DFT results

Compound; Space group; System; experiment; Theory; Calculated electronic band gap [eV]
wurtzite GaN; P63mc; -3% biaxial strain in the (0001) plane; unstrained GaN (P63mc): band gap 3.44 eV (direct); PBEsol; 1.95
BeZnS2 (beryllium zinc sulfide); P3m1; +3% biaxial strain in the (0001) plane; -; MS2; 3.65